First-principles data

CCSD(T)//ωB97X-D3(BJ) predicts that the Cr–Cl bond in gas-phase CrCl (remark: not checked against measurements) has a BDE(0 K) of 3.88 eV.
HSE06 ΔSCF on r2SCAN+rVV10 geometries gives a C atom (in a molecule with no bond to the surface; bonded to H and 2 N; C-N 1.33 Å) of intact adsorbed 1,2,4-triazole on amorphous SiO2 with 4.1 OH per nm² (coverage 0.69 per nm²) (remark: not checked against measurements; one small patch, and a learned potential made the glass; the surface is metastable, as it has a lower form) a core-level C 1s binding-energy shift (relative to C bonded to H and 2 N in gaseous triazole, 1.32 and 1.34 Å from its heavy neighbours) of 0.12 eV.
r2SCAN+rVV10//rev-vdW-DF2 predicts that Al(C2H5)(acac) adsorbed on Al/Ni-terminated NiAl(110) (acac: acetylacetonate) (remark: the same calculation in rev-vdW-DF2 missed its lab check) has a formation energy referenced to solid Al and gas-phase CH4, H2O and H2 of 4.21 eV.
ωB97M-V//ωB97X-D3(BJ) gives the gas-phase silylation Ir(acac)(CO)2 + SiH4 → Ir(SiH3)(CO)2 + Hacac (Hacac: acetylacetone (enol), acac: acetylacetonate) (remark: not checked against measurements) a reaction enthalpy ΔHr (298 K) of 133.5 kJ/mol, a ΔrG(100 °C, 1 bar) of 109.1 kJ/mol, a ΔrG(200 °C, 1 bar) of 102.5 kJ/mol, a ΔrG(300 °C, 1 bar) of 95.8 kJ/mol and a ΔrG(400 °C, 1 bar) of 89.2 kJ/mol.
r2SCAN gives interstitial hydrogen in low-density amorphous InGaZnO4 (5.53 g/cm³) (defect charge -1, hydroxyl bridging Ga and Zn via its O, with bonds of 1.84 and 1.97 Å respectively, H to next O 1.92 Å) (remark: a learned potential made the glass; this method's wavenumbers just missed their lab check) a harmonic vibrational frequency of the O-H stretch of 3573 1/cm, a R_O-H of 0.974 Å and a net charge on H by Bader partitioning of 0.62 e.
r2SCAN gives the 12 O atoms (those within 4 Å of the defect) at interstitial H (charge -1; as H on metal; nearest metals Zn at 1.8 Å, In at 1.9 Å, In at 2.8 Å, Zn at 3.1 Å and Ga at 3.3 Å) in amorphous In-Ga-Zn oxide (In:Ga:Zn = 3:1:2) (remark: not checked against measurements; a learned potential made the glass; usually not the lowest form at this charge; without the cell's charged background, about 0.2 eV higher per unit of positive charge) a mean initial-state O 1s core-level shift (CLS) in binding energy vs. the same atoms without the defect of -0.18 eV.
B2GP-PLYP-D3(BJ)//ωB97X-D3(BJ) gives gaseous Ir(C5Me5)(C2H4)2 (name: bis(ethylene)(pentamethylcyclopentadienyl)iridium) (remark: not checked against measurements; more diffuse functions might bind the anion more; the ion is at best metastable) a first VDE of the corresponding monoanion of 0.12 eV.
HSE06-D3(BJ)//r2SCAN+rVV10 gives the etch step *TiCl2 + *O + HF(g) + HF(g) → *TiCl2-F + *O-H + HF(g) (HF splitting its H-F bond over TiCl2 and O, with a second HF as the proton's relay) on chlorinated rutile TiO2(110), with 2.6 terminal Cl and 2.6 bridging Cl per nm² (at a site where one Ti atom starts bonded to O at 1.83, O at 1.84, O at 1.96, O at 2.01, Cl at 2.47, Cl at 2.50 Å, 1.15 nm² cell) (remark: not checked against measurements; includes the strain of a crowded layer; sensitive to the slab's thickness) a co-adsorption energy of both molecules before reaction (negative if bound) of -1.71 eV.
PBE0-D3(BJ) gives the gas-phase reaction Zn(NEt2)2 → ZnH(NEt2) + EtN=CHMe (remark: not checked against measurements) a ΔrH(298 K) of 94.8 kJ/mol and a ΔrS(298 K, 1 bar) of 187 J/(mol K).
r2SCAN+rVV10 predicts that the reaction O-H* + Hf(NO3)4 → O-Hf(NO3)3* + HNO3 on amorphous HfO2 with 6.7 OH per 100 Å² of surface (1.19 nm² of surface per supercell) (remark: this method missed its lab check on barriers; one patch of a glass that a learned potential made) has an energy of the transition state with respect to the separated reactants of -1.57 eV.
PBEsol on HSE06 geometries gives an interstitial O atom paired with a substitutional Pt dopant in diamond cubic Si (q = -1, S = 1/2, approximate Cs symmetry) (remark: not a gapped ground state in this method; sensitive to the k-mesh) a spin population summed over all O atoms of 0.00 electrons, a spin population summed over all Pt atoms of 0.10 electrons and a spin population summed over all Si atoms of 0.89 electrons.
r2SCAN-D4//ωB97X-D3(BJ) gives gaseous WOCl3 (name: trichlorooxotungsten) (remark: not checked against measurements) a first vertical ionization energy of 8.21 eV, an ionization energy (adiabatic) of 7.82 eV, a VEA of 1.82 eV, an adiabatic EA of 2.22 eV and a first VDE of the corresponding monoanion of 2.69 eV.
PBE0-D3(BJ) gives gaseous TaCl5(NMe3) a dipole moment of the molecule, μ of 4.99 D, a HOMO energy, E_HOMO of -8.42 eV, a calculated H-L gap of 5.27 eV, a zero-point energy (ZPE) of 344.6 kJ/mol, a standard entropy S° at 298 K of 519 J/(mol K) and a harmonic ν̃ of the most intense IR band of 355 1/cm.
r2SCAN predicts that an O atom (bonded to 1 In, 2 Ga and 1 Zn; 3.22 Å from the defect) at an O vacancy (charge +2; the missing O was bonded to 1 Ga and 3 Zn; nearest metals Zn at 2.2 Å, Zn at 2.4 Å, Ga at 2.7 Å, Zn at 2.9 Å and In at 3.5 Å) in amorphous indium gallium zinc oxide with an atomic ratio of In:Ga:Zn = 1:2:1 (remark: not checked against measurements; a learned potential made the glass; without the cell's charged background, about 0.2 eV higher per unit of positive charge; with the core hole its sign may differ) has an initial-state O 1s binding energy relative to the average for oxygen in the defect-free film of 0.25 eV and an initial-state O 1s core-level binding energy shift relative to the same atom in the defect-free structure of 0.13 eV.
r2SCAN+rVV10 gives Cu lattice-matched in-plane to an Pt(110) substrate (remark: this method missed its lab check on wetting; the slab's magnetism may be an artefact) a differential formation energy per atom of monolayer 1, unstrained bulk metal reference (wetting if negative) of -0.55 eV, an energy change per atom on transferring metal from its unstrained bulk to monolayer 2 of 0.26 eV, a Δγ = (EML/sub − E_sub − N E_bulk)/A of -0.81 J/m2, an Eb(1 ML) = (E_slab + N E_atom − EML/slab)/N of 4.68 eV and an energy per film atom to move the first monolayer from on top of the substrate to just below its top layer of 0.29 eV.
TASK on r2SCAN geometries predicts that heavily lanthanum-doped ZnO (P63mc, 6.25% of the zinc replaced, 2.6×10²¹ dopant atoms/cm³) (neutral dopants in a periodic supercell, undoped r2SCAN lattice parameters, without SOC) (remark: not checked against measurements) has a Fermi level referenced to the CBM in the charged, jellium-compensated undoped cell with as many conduction electrons of 1.741 eV.
r2SCAN-D4//ωB97X-D3(BJ) predicts that gaseous ZnMe2(OMe2) (name: (dimethyl ether)dimethylzinc) (remark: not checked against measurements) has a first vertical ionization energy of 8.50 eV and an ionization energy (adiabatic) of 7.67 eV.
PBEsol gives wurtzite ZnO doped with 8.33% Ca on the cation sites (0 GPa, Zn44Ca4O48 quasirandom supercell, single configuration) (remark: the same calculation in r2SCAN+rVV10 missed its lab check) a high-frequency relative permittivity ε∞ perpendicular to c of 4.86 and an out-of-plane optical dielectric constant (parallel to c) of 4.94.
r2SCAN-D4//ωB97X-D3(BJ) predicts that the gas-phase ion-pair formation e⁻ + MoCl3(NCMe) → MoCl2(NCMe)⁺ (rearranged) + Cl⁻ + e⁻ (NCMe: acetonitrile) (remark: not checked against measurements) has a thermochemical threshold at 0 K of 6.96 eV.
rev-vdW-DF2 predicts that SiCl adsorbed on Si-terminated t-MoSi2(112) (remark: this method missed its lab check; the surface itself rearranges) has a formation energy referenced to gas-phase SiH4, HCl and H2 of -1.10 eV.
rev-vdW-DF2//PBE0-D3(BJ) predicts that the gas-phase reaction Hf(CH3O)(MeCp)2(CH3) → Hf(cyclo[C(CH2)CHCHCHCH])(MeCp)(CH3) + CH3OH (remark: the same calculation in ωB97M-V missed its lab check on main-group barriers; the saddle lies below the separated products) has a ΔH‡ at 298 K for one step of 180.0 kJ/mol.
LAK with a full core hole on r2SCAN geometries predicts that an O atom (neighbours Zn at 1.95 Å (which has 4 O), Zn at 2.00 Å (4 O), Zn at 2.02 Å (4 O), Zn at 2.12 Å (3 O); 3.7 Å from the defect) at an O vacancy (charge 0; the missing O was bonded to 2 In and 2 Zn; nearest metals In at 1.4 Å, Zn at 2.1 Å, In at 2.7 Å, Zn at 3.2 Å and Zn at 3.3 Å) in a-InZnO (In:Zn = 1:3) (broadening of 1 eV, energy axis shifted so the ZnO peak matches experiment) (remark: not checked against measurements; a learned potential made the glass; includes a lasting rearrangement of the glass) has an O K-edge σ_abs at peak 1 of 2 of 1.00 Mb and a peak absorption cross section at the oxygen K edge (2nd peak out of 2) of 0.35 Mb.
r2SCAN with HSE06 band edges gives an interstitial N atom in ferroelectric orthorhombic ZrO2 (remark: a lower state may be missing) an E_ZPL (electron capture, initial charge 0) of 2.77 eV, a reorganisation energy λ for electron capture by a centre of charge 0 of 1.07 eV, an average phonon energy for electron capture in charge state 0 of 86 meV, a lower limit of the Huang-Rhys parameter for electron capture at q = 0 of 12.5, a classical electron capture barrier for charge state 0 of 0.67 eV and a FWHM at 300 K of the luminescence from electron capture by a centre of charge 0 of 0.74 eV.
transition-state theory on PBEsol with r2SCAN+rVV10's prefactor predicts that one Cu adatom on pseudomorphic 2 ML Cu/Ir(111) (remark: not checked against measurements; the added element's arrangement is assumed; the prefactor is assumed, and may be tenfold off) has an exchange frequency per pathway with a surface atom at 25 °C of 140000 s⁻¹, an exchange frequency per pathway with a surface atom at 100 °C of 4e+06 s⁻¹, an exchange frequency per pathway with a surface atom at 250 °C of 1.8e+08 s⁻¹ and an exchange frequency per pathway with a surface atom at 400 °C of 1.5e+09 s⁻¹.